Simulation summary

| Crystal | Space group | Case | Method | Remark | Result |
|---|---|---|---|---|---|
| Y8RuIrSe6 | Immm | - | r²SCAN | - | average distance between Ru and its 6 nearest neighbours 2.752 Å |
| Si4Ge3Sn | Pmm2 | Vac_Sn^{×}, 32-atom supercell, referenced to the pure elements | GGA-PBEsol | - | defect formation enthalpy ΔHf 2.71 eV |
| SnInScF6 | P3 | - | rVV10 | - | lowest zone-centre optic mode frequency (negative when imaginary) 64.15 1/cm |
| Hg6MgTe7 | Cm | Te_i^{×}, 42-atom supercell, referenced to the pure elements | HSE | doubtful: it includes the strain energy of another functional's geometry | defect formation enthalpy ΔHf 1.28 eV |
| Pd2BaGe | P6_3/mmc | (11-20) surface plane, film thickness 4.4 Å | HSE | - | VBM depth below vacuum 3.30 eV |
| Pt2AuZn7 | P3m1 | (11-20) surface, 6.4 Å film | GGA-PBEsol | doubtful | average DOS within approximately ±0.2 eV of the Fermi level 0.417 states/eV per atom |
| hafnium indium carbide | R3m | (11-20) surface plane, film thickness 6.6 Å | HSE12s | - | average DOS within approximately ±0.2 eV of the Fermi level 0.649 states/eV per atom |
| AgFrGeF6 | P312 | - | r2SCANh | - | calculated widest DOS gap near the Fermi level EF 4.397 eV; calculated electronic gap between occupied and empty levels 4.397 eV |